Relaxed structures from a DFT study of Br on N's site in Al7BN8 (Cm)

They can include metastable forms and reference structures, such as a clean host or a free molecule. Learned potentials proposed many of the starting structures, and made any amorphous part.

A periodic cell (Al105B15BrN119, charge -1, atomic moments summing to 0.4 μB), relaxed in r2SCAN:
240
Lattice="9.7746 -9.1373 5.2844 -9.7746 -9.1373 -5.2844 4.8652 -9.1373 -10.5552" pbc="T T T"
Al -5.124 -16.44 -13.36
Al 0.06 -22.86 -13.139
N -1.726 -19.653 -13.124
N -1.726 -16.897 -13.124
Al 0.061 -13.69 -13.139
B -1.829 -18.275 -12.362
N 0.834 -21.34 -12.29
N 0.7 -18.275 -12.288
Al -2.385 -15.259 -12.271
N -4.245 -15.213 -12.313
N 0.835 -15.21 -12.29
N -1.758 -18.275 -10.853
N 2.984 -21.339 -10.686
N 2.985 -15.211 -10.686
N -1.908 -12.195 -10.699
Al -4.91 -15.223 -10.576
Al -0.003 -12.177 -10.567
N 3.121 -24.427 -10.519
Al 0.117 -21.319 -10.54
Al 0.091 -18.275 -10.532
N 3.137 -18.275 -10.534
N -1.765 -15.274 -10.541
Al 0.117 -15.23 -10.54
N 3.121 -12.123 -10.519
Al 4.764 -9.138 -10.514
N 5.511 -25.876 -9.673
Al -2.394 -13.761 -9.663
N -4.276 -13.732 -9.659
N 0.581 -10.676 -9.661
N 5.512 -10.674 -9.673
Al 2.486 -22.908 -9.644
N 5.491 -22.823 -9.648
N 0.639 -19.791 -9.634
Al 2.513 -19.782 -9.643
N 5.492 -19.826 -9.647
Al -2.344 -16.819 -9.614
N 0.639 -16.758 -9.634
Al 2.513 -16.768 -9.643
N -4.27 -16.708 -9.623
N 5.492 -16.724 -9.647
N 0.601 -13.681 -9.646
N 5.491 -13.727 -9.648
Al 2.487 -13.642 -9.644
Al 2.473 -10.527 -9.62
Al 4.651 -10.973 -8.076
Al 4.957 -22.794 -7.862
Al 0.046 -19.801 -7.863
Al 4.961 -19.776 -7.864
Al 4.961 -16.773 -7.864
Al 0.046 -16.747 -7.863
Al 4.957 -13.756 -7.862
Al -4.811 -13.678 -7.877
Al 0.046 -13.744 -7.868
Al -4.81 -10.663 -7.874
Al 0.094 -10.661 -7.868
N 3.04 -22.884 -7.807
N 7.919 -22.742 -7.806
N 7.916 -19.932 -7.817
N 3.05 -19.655 -7.803
N 3.05 -16.894 -7.803
N 7.916 -16.618 -7.817
N -1.859 -16.501 -7.755
N -1.861 -13.806 -7.821
N 7.919 -13.807 -7.806
N 3.041 -13.666 -7.807
N -6.731 -10.776 -7.812
N -1.839 -10.529 -7.81
N 2.873 -11.035 -7.719
N 2.872 -7.24 -7.719
Al 2.549 -9.137 -7.207
N 10.541 -18.275 -7.083
N 0.655 -21.303 -6.997
Al 2.491 -21.28 -6.984
N 5.715 -21.3 -7.014
B 7.338 -21.318 -6.994
N 10.421 -21.314 -7.004
N 0.829 -18.274 -7.028
B 2.464 -18.274 -7.015
N 5.553 -18.275 -7.002
Al 7.393 -18.275 -6.997
Al 2.491 -15.269 -6.983
N -4.076 -15.191 -7.014
B -2.417 -15.192 -7.007
N 0.655 -15.246 -6.997
N 5.715 -15.25 -7.014
B 7.339 -15.232 -6.994
N 10.421 -15.237 -7.004
B 2.386 -12.273 -6.974
B -7.307 -12.175 -7.022
N -4.222 -12.172 -7.013
Al -2.379 -12.171 -6.998
N 0.758 -12.245 -6.998
N 5.53 -12.199 -7.029
Al 7.389 -12.153 -6.986
N -4.056 -9.137 -7.034
B -2.413 -9.137 -7.027
N 0.68 -9.137 -7.028
Br 5.618 -9.138 -7.043
N 12.676 -18.275 -5.658
N 2.995 -18.274 -5.407
N -1.908 -15.2 -5.405
N 7.866 -15.217 -5.414
N -6.768 -12.179 -5.415
N 2.962 -12.23 -5.362
N -1.878 -9.138 -5.425
N 2.962 -6.045 -5.362
N 3.138 -21.302 -5.258
Al 5.014 -21.313 -5.258
Al 0.113 -18.274 -5.283
Al 4.894 -18.274 -5.283
N 8.011 -18.275 -5.274
Al 9.893 -18.275 -5.295
Al -0.013 -15.238 -5.284
N 3.138 -15.247 -5.258
Al 5.015 -15.236 -5.258
Al 9.771 -15.235 -5.282
Al -4.867 -12.18 -5.297
N -1.763 -12.194 -5.262
Al 0.101 -12.213 -5.258
Al 4.864 -12.189 -5.291
N 8.009 -12.138 -5.257
N -6.615 -9.138 -5.274
Al -4.732 -9.138 -5.28
Al 0.025 -9.137 -5.321
N 3.032 -9.137 -5.301
Al 0.101 -6.062 -5.258
Al 4.792 -9.138 -4.889
N 0.617 -19.811 -4.373
Al 2.494 -19.814 -4.373
N 5.511 -19.771 -4.363
Al 7.397 -19.768 -4.372
Al -2.393 -16.78 -4.441
N 5.511 -16.778 -4.364
Al 7.397 -16.781 -4.372
N 0.617 -16.738 -4.373
Al 2.494 -16.734 -4.373
N 10.355 -16.736 -4.376
Al 2.488 -13.768 -4.356
N -4.273 -13.672 -4.358
Al -2.392 -13.676 -4.359
N 0.608 -13.748 -4.356
N 5.499 -13.68 -4.374
Al 7.38 -13.652 -4.378
N 10.375 -13.731 -4.362
N -4.224 -10.683 -4.393
Al -2.347 -10.685 -4.394
Al 2.443 -10.656 -4.402
Al -7.25 -10.631 -4.401
N 0.58 -10.65 -4.375
Al -7.251 -7.644 -4.401
N -4.225 -7.592 -4.393
Al -2.348 -7.591 -4.394
N 0.58 -7.625 -4.375
Al 2.443 -7.619 -4.402
N 0.608 -4.526 -4.357
Al 2.489 -4.506 -4.356
Al 12.248 -16.886 -4.336
N 5.504 -10.705 -4.338
Al 7.431 -10.593 -4.329
N -1.851 -16.857 -2.621
Al 0.061 -16.778 -2.599
Al 9.868 -16.751 -2.584
Al 4.964 -16.748 -2.59
Al 0.074 -13.702 -2.59
Al 4.963 -13.734 -2.593
Al 9.82 -13.667 -2.583
Al -4.675 -10.679 -2.612
Al 0.08 -10.678 -2.593
Al -4.675 -7.597 -2.612
Al 0.08 -7.598 -2.592
Al 0.074 -4.573 -2.59
N 7.935 -16.883 -2.526
N 3.044 -16.636 -2.528
N 3.045 -13.852 -2.522
N -1.838 -13.59 -2.511
N 7.914 -13.606 -2.536
N 7.915 -10.911 -2.471
N -1.83 -10.789 -2.533
Al 4.975 -10.69 -2.547
N 3.043 -10.537 -2.549
N 3.043 -7.738 -2.549
Al 4.975 -7.585 -2.547
N -1.831 -7.487 -2.533
N -1.838 -4.686 -2.511
N 3.045 -4.423 -2.522
N 0.834 -15.234 -1.766
N 0.828 -9.138 -1.755
Al 7.411 -9.137 -1.838
N 0.834 -3.041 -1.767
N 0.642 -18.275 -1.693
Al 2.483 -18.275 -1.705
Al -2.376 -15.266 -1.706
B 2.468 -15.237 -1.737
N 5.553 -15.24 -1.729
Al 7.396 -15.241 -1.714
N 10.533 -15.167 -1.714
B 12.161 -15.139 -1.69
B -2.404 -12.218 -1.711
N 0.671 -12.188 -1.73
Al 2.511 -12.194 -1.721
N 5.698 -12.221 -1.73
B 7.358 -12.22 -1.723
Al -2.328 -9.138 -1.714
B 2.462 -9.137 -1.741
N 5.546 -9.138 -1.747
B -2.404 -6.058 -1.711
N 0.671 -6.087 -1.73
Al 2.511 -6.081 -1.721
Al -2.376 -3.01 -1.706
N 3.006 -15.233 -0.131
N 7.866 -12.213 -0.121
N 2.986 -9.138 -0.14
N 8.013 -9.138 -0.057
Al 0.131 -15.216 -0.037
Al 4.907 -15.232 -0.012
N 8.011 -15.218 0.023
Al 0.012 -12.188 -0.013
N 3.137 -12.192 0.01
Al 5.015 -12.202 0.016
Al 9.762 -12.174 0
Al 0.15 -9.138 0.01
Al 4.894 -9.138 -0.026
Al 0.012 -6.087 -0.013
N 3.137 -6.083 0.01
Al 5.015 -6.073 0.016
Al 0.132 -3.059 -0.037
Al 7.381 -10.633 0.843
Al 2.51 -13.686 0.903
N 5.501 -13.74 0.926
Al 7.382 -13.736 0.925
Al 2.509 -10.697 0.896
N 5.495 -10.643 0.883
Al 2.51 -7.578 0.896
N 5.495 -7.633 0.883
Al 2.511 -4.589 0.903
Al 4.966 -10.676 2.665
N 7.923 -10.556 2.663
Al 9.836 -10.634 2.686
Al 4.966 -7.599 2.665
B 7.336 -9.138 3.451

A periodic cell (Al42B6BrN47, charge +2), relaxed in HSE06:
96
Lattice="9.7657 0 0.0055 4.8829 -9.1373 0.0027 -0.0177 0 -10.5579" pbc="T T T"
Al 4.98 0 -10.551
Al 9.745 0 -10.551
N 12.91 -6.089 -10.53
N 8.028 -3.049 -10.533
N 3.106 -0.001 -10.532
N 5.492 -7.609 -9.659
N 10.348 -7.588 -9.66
Al 12.2 -7.582 -9.71
Al 7.318 -1.557 -9.713
N 5.466 -1.55 -9.663
N 10.375 -1.529 -9.657
Al 7.391 -7.645 -9.641
Al 2.491 -4.603 -9.646
N 10.371 -4.605 -9.621
N 5.488 -4.533 -9.623
Al 7.374 -4.535 -9.643
Al 2.509 -1.494 -9.644
Al 4.706 -7.23 -8.066
Al 9.59 -1.907 -8.064
Al 9.943 -7.608 -7.865
Al 5.061 -1.53 -7.868
N 8.025 -7.778 -7.773
N 12.682 -7.447 -7.825
N 3.038 -4.686 -7.796
Al 9.843 -4.622 -7.845
Al 4.959 -4.516 -7.847
N 7.922 -4.453 -7.793
N 7.799 -1.691 -7.828
N 3.145 -1.361 -7.776
N 5.543 -6.054 -7.002
Al 7.394 -6.107 -6.979
N 10.59 -6.087 -6.976
B 12.179 -6.058 -6.968
N 5.707 -3.051 -6.979
B 7.296 -3.08 -6.97
N 10.426 -3.082 -7
Al 2.512 -3.031 -6.982
Br 0.681 -0.001 -7.045
B 3.039 -0.001 -6.997
N 5.565 0 -6.983
Al 7.402 0 -6.979
N 12.739 -6.091 -5.405
N 7.856 -3.047 -5.408
N 3.086 -0.001 -5.439
Al 4.872 -6.089 -5.274
N 7.999 -6.094 -5.255
N 3.116 -3.044 -5.258
Al 9.755 -3.049 -5.272
Al 9.872 -6.084 -5.235
Al 4.989 -3.054 -5.238
Al 4.978 0 -5.232
N 7.91 -0.001 -5.202
Al 9.681 0 -4.857
Al 7.406 -7.586 -4.36
N 5.489 -4.599 -4.361
Al 7.369 -4.606 -4.36
Al 2.486 -4.532 -4.363
N 10.372 -4.539 -4.358
Al 2.523 -1.553 -4.363
N 5.507 -7.575 -4.318
N 10.361 -7.615 -4.328
Al 12.215 -7.605 -4.329
N 10.39 -1.563 -4.315
N 5.479 -1.523 -4.331
Al 7.333 -1.534 -4.331
Al 9.835 -7.601 -2.552
Al 9.842 -4.595 -2.585
Al 4.959 -4.543 -2.587
Al 4.952 -1.537 -2.555
N 12.816 -7.739 -2.51
Al 4.971 -7.592 -2.524
N 7.921 -7.489 -2.513
N 7.927 -4.708 -2.517
N 3.044 -4.43 -2.52
N 3.038 -1.65 -2.516
Al 9.854 -1.547 -2.521
N 7.934 -1.399 -2.512
N 5.732 -6.064 -1.747
B 7.348 -6.082 -1.728
N 10.437 -6.09 -1.707
Al 12.274 -6.078 -1.698
B 2.465 -3.057 -1.731
Al 7.391 -3.061 -1.701
N 10.615 -3.073 -1.744
N 5.554 -3.048 -1.71
N 0.658 0 -1.712
Al 2.499 -0.001 -1.702
N 5.718 0 -1.736
B 7.342 0 -1.724
N 7.863 -6.089 -0.116
N 2.98 -3.05 -0.119
N 7.866 -0.001 -0.131
Al 5.045 -6.052 -0.024
Al 9.755 -6.084 -0.007
Al 4.872 -3.054 -0.009
Al 9.928 -3.087 -0.021

A periodic cell (Al42B6BrN47), relaxed in HSE06 with forces of up to 0.11 eV/Å left:
96
Lattice="9.7657 0 0.0055 4.8829 -9.1373 0.0027 -0.0177 0 -10.5579" pbc="T T T"
N 12.914 -6.143 -10.51
N 8.03 -2.995 -10.513
N 3.139 -0.001 -10.529
Al 9.684 -0.002 -10.491
N 5.532 -7.601 -9.652
N 10.385 -7.597 -9.663
N 5.502 -1.543 -9.667
Al 12.271 -7.733 -9.635
Al 7.418 -7.643 -9.635
Al 2.501 -4.631 -9.639
N 10.378 -4.606 -9.623
N 5.496 -4.534 -9.625
Al 7.384 -4.507 -9.636
Al 2.536 -1.498 -9.638
N 10.416 -1.539 -9.649
Al 7.388 -1.405 -9.639
Al 4.652 -7.329 -8.061
Al 9.532 -1.811 -8.06
Al 10.007 -7.587 -7.862
Al 5.125 -1.553 -7.864
N 8.068 -7.781 -7.769
N 3.026 -4.609 -7.793
Al 4.94 -4.557 -7.848
Al 9.824 -4.583 -7.845
N 7.911 -4.529 -7.789
N 3.186 -1.359 -7.772
N 12.634 -7.225 -7.713
N 7.749 -1.912 -7.717
Al 7.482 0 -7.205
N 5.524 -6.105 -7.012
Al 7.383 -6.148 -6.978
N 10.561 -6.026 -6.957
B 12.175 -5.976 -6.951
B 7.291 -3.163 -6.953
N 5.679 -3.114 -6.958
Al 2.499 -2.991 -6.982
N 10.406 -3.033 -7.01
Br 0.775 -0.002 -7.014
B 3.08 -0.001 -7.002
N 5.607 0 -7.008
N 12.74 -6.03 -5.367
N 7.857 -3.108 -5.371
N 3.132 -0.001 -5.429
Al 4.868 -6.095 -5.278
Al 9.751 -3.044 -5.276
Al 5.029 -0.001 -5.264
N 7.913 -0.001 -5.302
N 7.983 -6.104 -5.24
Al 9.857 -6.064 -5.235
Al 4.973 -3.075 -5.237
N 3.1 -3.035 -5.244
Al 9.663 -0.001 -4.869
Al 7.413 -7.601 -4.356
N 10.37 -7.604 -4.353
Al 12.226 -7.597 -4.408
Al 2.53 -1.538 -4.359
N 5.486 -1.535 -4.356
Al 7.343 -1.542 -4.41
N 5.516 -7.586 -4.316
N 5.482 -4.612 -4.342
Al 7.363 -4.621 -4.329
Al 2.48 -4.517 -4.332
N 10.365 -4.527 -4.339
N 10.398 -1.553 -4.313
N 12.823 -7.722 -2.6
Al 9.841 -7.6 -2.576
Al 9.844 -4.59 -2.565
Al 4.961 -4.55 -2.568
Al 4.958 -1.539 -2.579
N 7.94 -1.417 -2.603
Al 4.972 -7.603 -2.52
N 7.927 -7.491 -2.51
N 7.928 -4.707 -2.489
N 3.046 -4.432 -2.492
N 3.043 -1.648 -2.514
Al 9.855 -1.537 -2.517
N 5.699 0 -1.794
B 7.351 -0.001 -1.821
N 5.735 -6.07 -1.732
B 7.36 -6.075 -1.706
N 10.447 -6.097 -1.713
Al 12.288 -6.115 -1.687
B 2.477 -3.064 -1.708
N 10.618 -3.069 -1.729
N 5.564 -3.042 -1.716
Al 7.405 -3.024 -1.69
N 0.66 -0.001 -1.682
Al 2.501 -0.001 -1.685
N 7.837 -0.001 -0.371
N 7.887 -6.079 -0.117
N 3.005 -3.06 -0.12
Al 5.046 -6.066 -0.001
Al 9.789 -6.097 0.002
Al 9.928 -3.074 0.001
Al 4.907 -3.043 -0.001
Al 5.044 -0.001 -0.008

A periodic cell (Al42B6BrN47, charge -1, net moment 1 μB), relaxed in HSE06 with forces of up to 0.11 eV/Å left:
96
Lattice="9.7657 0 0.0055 4.8829 -9.1373 0.0027 -0.0177 0 -10.5579" pbc="T T T"
N 12.916 -6.149 -10.5
N 8.032 -2.99 -10.502
Al 9.703 -0.001 -10.515
N 5.533 -7.601 -9.66
Al 7.423 -7.644 -9.682
N 10.398 -7.601 -9.676
Al 2.541 -1.497 -9.685
N 5.514 -1.539 -9.68
N 10.416 -1.539 -9.657
Al 12.282 -7.748 -9.635
Al 2.505 -4.639 -9.621
N 10.381 -4.608 -9.61
N 5.499 -4.532 -9.612
Al 7.388 -4.5 -9.617
Al 7.399 -1.391 -9.639
Al 4.662 -7.324 -8.064
Al 9.542 -1.815 -8.062
Al 10.018 -7.586 -7.877
Al 5.136 -1.554 -7.879
N 8.076 -7.774 -7.837
N 3.03 -4.606 -7.774
Al 4.943 -4.554 -7.836
Al 9.827 -4.586 -7.834
N 7.915 -4.533 -7.769
N 3.195 -1.366 -7.84
N 12.645 -7.222 -7.71
N 7.759 -1.915 -7.713
Al 7.491 0 -7.208
B 3.122 -0.001 -7.092
Al 7.394 -6.173 -6.969
N 5.533 -6.105 -7.012
N 10.563 -6.033 -6.952
N 5.681 -3.108 -6.953
Al 2.51 -2.966 -6.973
N 10.415 -3.033 -7.01
Br 0.762 -0.003 -7.015
N 5.622 0 -7.024
B 12.186 -5.973 -6.937
B 7.302 -3.166 -6.94
N 3.16 -0.001 -5.582
N 12.745 -6.021 -5.366
N 7.862 -3.118 -5.37
Al 4.879 -6.096 -5.272
Al 9.762 -3.044 -5.271
Al 5.016 -0.001 -5.278
N 7.917 -0.001 -5.302
N 7.974 -6.149 -5.222
Al 9.845 -6.075 -5.229
Al 4.961 -3.065 -5.231
N 3.09 -2.99 -5.226
Al 9.67 -0.001 -4.857
N 10.373 -7.608 -4.353
Al 12.23 -7.595 -4.406
N 5.489 -1.531 -4.355
Al 7.346 -1.545 -4.409
Al 7.439 -7.708 -4.306
N 5.512 -7.58 -4.317
N 5.485 -4.604 -4.343
Al 7.368 -4.644 -4.326
Al 2.485 -4.495 -4.329
N 10.367 -4.535 -4.34
N 10.395 -1.56 -4.315
Al 2.556 -1.432 -4.31
N 12.829 -7.728 -2.599
Al 9.825 -7.597 -2.574
Al 9.846 -4.591 -2.564
Al 4.964 -4.549 -2.567
Al 4.941 -1.542 -2.577
N 7.947 -1.412 -2.603
Al 4.988 -7.597 -2.523
N 7.935 -4.672 -2.487
N 3.053 -4.467 -2.491
Al 9.871 -1.543 -2.521
N 7.929 -7.364 -2.44
N 3.044 -1.774 -2.444
Al 2.529 -0.001 -1.805
N 5.703 -0.001 -1.798
B 7.363 0 -1.83
N 5.732 -6.056 -1.724
B 7.383 -6.053 -1.697
N 10.456 -6.097 -1.709
Al 12.294 -6.127 -1.683
B 2.5 -3.086 -1.7
N 10.615 -3.084 -1.721
N 5.572 -3.042 -1.712
Al 7.41 -3.012 -1.686
N 0.673 -0.001 -1.697
N 7.852 -0.001 -0.382
N 7.894 -6.05 -0.092
N 3.011 -3.09 -0.096
Al 5.046 -6.059 0
Al 9.793 -6.095 0.004
Al 9.929 -3.081 0.003
Al 4.91 -3.045 0.001
N 3.153 -0.002 -0.031
Al 5.036 -0.001 -0.024

A periodic cell (Al42B6BrN47, charge -2), relaxed in HSE06 with forces of up to 0.17 eV/Å left:
96
Lattice="9.7657 0 0.0055 4.8829 -9.1373 0.0027 -0.0177 0 -10.5579" pbc="T T T"
Al 4.874 -9.119 -10.509
N 7.981 -9.098 -10.482
Al 9.637 -6.083 -10.481
N 12.879 -6.062 -10.536
Al 4.855 -3.055 -10.53
N 7.991 -3.069 -10.496
Al 9.868 -3.017 -10.452
Al 4.988 0.001 -10.529
Al 7.352 -7.446 -9.821
N 5.45 -7.569 -9.671
N 10.432 -7.606 -9.717
Al 12.259 -7.573 -9.683
Al 2.445 -4.603 -9.613
Al 7.412 -4.63 -9.569
N 10.352 -4.574 -9.623
N 5.489 -4.544 -9.628
Al 7.345 -1.572 -9.612
N 5.458 -1.546 -9.629
Al 2.488 -1.488 -9.546
N 10.368 -1.453 -9.516
N 8.355 -6.371 -8.579
Al 9.875 -7.426 -7.965
Al 4.798 -7.576 -7.874
Al 9.656 -4.617 -7.883
Al 4.909 -4.525 -7.853
N 12.68 -7.395 -7.817
N 2.999 -4.741 -7.775
N 7.796 -1.586 -7.763
Al 4.973 -1.496 -7.824
N 7.789 -4.145 -7.704
N 3.111 -1.699 -7.71
Al 9.757 -1.466 -7.708
Br 7.194 -8.35 -7.468
Al 7.347 -5.831 -7.06
Al 12.242 -9.06 -6.972
N 10.318 -9.021 -7.02
B 12.176 -6.067 -7.028
N 5.495 -6.046 -7.027
N 10.611 -6.03 -6.97
N 10.304 -3.12 -6.989
N 5.644 -2.996 -6.958
B 7.264 -2.935 -6.981
Al 2.375 -3.191 -6.911
B 2.397 -0.818 -6.487
Al 0.104 -0.139 -5.391
Al 4.868 -6.14 -5.302
N 7.989 -6.126 -5.325
Al 9.876 -6.11 -5.255
N 12.743 -6.129 -5.348
Al 9.71 -3.088 -5.253
N 7.822 -3.026 -5.341
N 3.075 -3.13 -5.186
Al 4.954 -3.065 -5.23
Al 4.932 -0.035 -5.239
N 7.936 -0.025 -5.218
N 3.079 -0.227 -5.146
N 5.5 -7.698 -4.456
Al 7.382 -7.668 -4.419
N 5.468 -4.632 -4.373
Al 7.348 -4.612 -4.405
Al 12.242 -7.667 -4.336
N 10.362 -7.643 -4.329
Al 2.46 -4.611 -4.316
N 10.347 -4.582 -4.317
N 10.278 -1.616 -4.257
N 5.498 -1.547 -4.313
Al 7.366 -1.513 -4.309
Al 2.395 -1.689 -4.234
Al 4.949 -7.674 -2.637
Al 9.808 -7.603 -2.558
N 7.89 -7.522 -2.585
N 7.889 -4.676 -2.594
Al 4.914 -4.568 -2.602
Al 4.933 -1.559 -2.554
N 12.792 -7.762 -2.495
Al 9.812 -4.589 -2.539
N 3.003 -4.453 -2.479
Al 9.785 -1.529 -2.5
N 3.008 -1.711 -2.422
N 7.881 -1.398 -2.449
N 5.65 -6.108 -1.826
B 7.303 -6.054 -1.833
N 10.387 -6.1 -1.674
Al 12.226 -6.105 -1.678
N 5.519 -3.078 -1.697
Al 7.362 -3.081 -1.667
N 10.563 -3.051 -1.659
N 0.65 -0.008 -1.688
Al 2.49 -0.01 -1.684
N 5.682 -0.018 -1.728
B 7.33 -0.031 -1.691
B 2.434 -3.044 -1.643
N 7.785 -6.025 -0.408
N 2.967 -3.037 -0.068
N 7.876 -0.021 -0.107
Al 5.001 -6.049 -0.031

A periodic cell (Al42B6BrN47, charge -4), relaxed in HSE06:
96
Lattice="9.7657 0 0.0055 4.8829 -9.1373 0.0027 -0.0177 0 -10.5579" pbc="T T T"
N 8.018 -9.098 -10.49
Al 9.919 -9.13 -10.545
N 12.889 -6.106 -10.496
Al 4.869 -3.035 -10.53
N 7.996 -3.023 -10.49
Al 14.567 -9.106 -10.417
Al 9.667 -6.102 -10.449
Al 9.879 -3.013 -10.445
Al 7.395 -7.452 -9.805
N 10.501 -7.617 -9.721
N 5.521 -7.532 -9.698
N 5.5 -1.534 -9.65
Al 12.348 -7.717 -9.601
Al 2.455 -4.622 -9.589
Al 7.396 -4.579 -9.584
N 10.355 -4.577 -9.614
N 5.482 -4.529 -9.628
Al 7.408 -1.444 -9.581
Al 2.517 -1.484 -9.538
N 10.402 -1.479 -9.515
N 8.416 -6.49 -8.538
Al 4.689 -7.645 -7.952
Al 9.981 -7.423 -7.958
Al 9.658 -4.604 -7.866
Al 4.884 -4.547 -7.843
Al 5.06 -1.51 -7.836
N 12.631 -7.225 -7.692
N 2.979 -4.656 -7.746
N 7.779 -4.236 -7.708
N 3.205 -1.676 -7.736
N 7.713 -1.737 -7.704
Al 9.632 -1.425 -7.738
Br 7.011 -8.427 -7.467
Al 12.333 -9.059 -7.097
N 5.471 -6.093 -7.051
Al 7.343 -5.925 -7.085
N 10.362 -9.022 -7.035
B 12.169 -5.973 -6.963
N 10.281 -3.08 -7.003
B 7.251 -3.018 -6.974
N 10.592 -5.974 -6.93
Al 2.357 -3.079 -6.894
N 5.635 -3.053 -6.946
B 2.503 -0.843 -6.457
Al 9.778 -0.147 -5.392
Al 4.859 -6.158 -5.317
N 7.964 -6.141 -5.318
N 12.739 -6.077 -5.307
N 7.818 -3.07 -5.336
Al 9.7 -3.062 -5.264
Al 4.99 -0.018 -5.257
Al 9.849 -6.086 -5.244
N 3.078 -3.135 -5.158
Al 4.94 -3.089 -5.232
N 7.86 -0.014 -5.238
N 3.148 -0.179 -5.142
N 5.486 -7.715 -4.445
Al 7.374 -7.679 -4.413
Al 12.229 -7.638 -4.363
N 5.465 -4.652 -4.365
Al 7.341 -4.626 -4.394
Al 7.35 -1.532 -4.356
N 10.356 -7.611 -4.331
Al 2.447 -4.593 -4.284
N 10.33 -4.559 -4.301
Al 2.376 -1.649 -4.302
N 5.49 -1.565 -4.337
N 10.263 -1.597 -4.25
Al 4.945 -7.679 -2.621
N 12.791 -7.741 -2.55
Al 9.797 -7.597 -2.566
N 7.88 -7.511 -2.571
N 7.885 -4.677 -2.579
Al 4.91 -4.572 -2.595
Al 4.907 -1.56 -2.583
Al 9.807 -4.584 -2.521
Al 9.781 -1.516 -2.49
N 7.874 -1.422 -2.526
N 2.998 -4.459 -2.45
N 2.988 -1.71 -2.445
N 5.659 -6.1 -1.816
B 7.313 -6.043 -1.808
N 5.653 -0.02 -1.784
B 7.33 -0.042 -1.779
N 10.39 -6.103 -1.667
N 5.517 -3.069 -1.709
Al 7.364 -3.052 -1.667
N 10.562 -3.051 -1.656
N 0.638 -0.006 -1.651
Al 2.477 -0.016 -1.67
Al 12.234 -6.136 -1.644
B 2.439 -3.046 -1.644
N 7.814 -6.005 -0.378
N 7.839 -0.033 -0.332
N 2.981 -3.044 -0.072
Al 5.007 -6.045 -0.025

A periodic cell (Al42B6BrN47, charge -3, net moment 1 μB), relaxed in HSE06 with forces of up to 0.18 eV/Å left:
96
Lattice="9.7657 0 0.0055 4.8829 -9.1373 0.0027 -0.0177 0 -10.5579" pbc="T T T"
N 8.002 -9.1 -10.488
Al 9.891 -9.135 -10.532
Al 9.651 -6.09 -10.472
N 12.886 -6.069 -10.524
N 7.999 -3.064 -10.497
Al 4.863 -3.05 -10.533
Al 4.86 -9.118 -10.445
Al 9.881 -3.022 -10.449
Al 7.372 -7.447 -9.827
N 10.459 -7.609 -9.719
Al 12.291 -7.601 -9.656
N 5.495 -7.535 -9.704
Al 2.451 -4.603 -9.6
Al 7.411 -4.622 -9.572
N 10.357 -4.581 -9.618
N 5.491 -4.535 -9.627
Al 7.367 -1.551 -9.61
N 5.479 -1.543 -9.644
Al 2.508 -1.492 -9.546
N 10.398 -1.484 -9.522
N 8.369 -6.419 -8.569
Al 9.909 -7.422 -7.964
Al 4.755 -7.639 -7.93
Al 9.657 -4.601 -7.874
N 12.653 -7.328 -7.768
N 2.986 -4.706 -7.76
Al 4.895 -4.544 -7.849
Al 5.017 -1.504 -7.832
N 7.782 -4.18 -7.703
N 3.166 -1.695 -7.733
N 7.747 -1.638 -7.748
Al 9.7 -1.404 -7.718
Br 7.109 -8.396 -7.472
Al 7.339 -5.874 -7.074
Al 12.282 -9.058 -6.997
N 10.334 -9.018 -7.029
N 5.478 -6.084 -7.044
N 10.596 -6.006 -6.957
B 12.167 -6.031 -7.006
N 10.289 -3.09 -7.006
N 5.639 -3.024 -6.955
B 7.254 -2.963 -6.979
Al 2.36 -3.13 -6.903
B 2.45 -0.847 -6.465
Al 9.816 -0.155 -5.363
Al 4.861 -6.156 -5.312
N 7.975 -6.133 -5.326
Al 9.861 -6.098 -5.252
N 12.736 -6.111 -5.333
Al 9.706 -3.062 -5.268
N 7.819 -3.036 -5.341
N 3.083 -3.135 -5.175
Al 4.949 -3.074 -5.232
Al 4.96 -0.025 -5.245
N 7.889 -0.014 -5.203
N 3.116 -0.201 -5.143
N 5.489 -7.707 -4.442
Al 7.374 -7.674 -4.418
N 5.468 -4.643 -4.379
Al 7.346 -4.616 -4.409
N 10.356 -7.625 -4.325
Al 12.231 -7.648 -4.33
Al 2.452 -4.603 -4.31
N 10.338 -4.567 -4.321
Al 2.386 -1.671 -4.272
N 5.494 -1.554 -4.319
Al 7.357 -1.52 -4.314
N 10.273 -1.612 -4.237
Al 4.949 -7.676 -2.621
Al 9.801 -7.6 -2.558
N 7.884 -7.519 -2.58
N 7.89 -4.674 -2.595
Al 4.913 -4.569 -2.61
Al 4.921 -1.559 -2.564
N 12.792 -7.755 -2.499
Al 9.812 -4.586 -2.541
N 3.003 -4.456 -2.473
Al 9.788 -1.525 -2.483
N 7.88 -1.404 -2.462
N 3.001 -1.71 -2.434
N 5.656 -6.098 -1.827
B 7.309 -6.049 -1.83
N 10.388 -6.099 -1.674
Al 12.229 -6.111 -1.666
N 5.519 -3.076 -1.706
Al 7.363 -3.074 -1.668
N 10.564 -3.058 -1.658
N 0.642 -0.007 -1.66
Al 2.48 -0.015 -1.678
N 5.674 -0.017 -1.745
B 7.33 -0.034 -1.702
B 2.437 -3.046 -1.648
N 7.804 -6.014 -0.405
N 7.863 -0.025 -0.166
N 2.98 -3.043 -0.076
Al 5.01 -6.037 -0.036
